Calculated properties

## cubic spinel ZnGa2O4, neutral zinc-site vacancy, 28-atom simulation cell
GGA-PBEsol results
mean outward NN displacement Δr around the defect: 0.106 Å
greatest distance moved by any host atom: 0.110 Å

## rhombohedral Al4 C5 Hf1 Zr1 (R3m), neutral aluminum-site vacancy (site 2 of 4), 33-atom simulation cell
GGA-PBE results
mean outward NN displacement Δr around the defect: 0.038 Å
greatest distance moved by any host atom: 0.138 Å